Crystal	Symmetry	Theory	Net moment [μB per atom]
La3InTe6	Pnnm, #58	r2SCAN+rVV10	0.00